Computed values

amorphous In₂O₃ with one added Ni atom, q = +2, average of the lowest-energy sites of the cells / r2SCAN meta-GGA (remark: a learned potential made the glass; charge or spin leaves the guest in some cells; an electronic state is unsure) / Bader charge of Ni 1.29 e / net spin moment 1 μB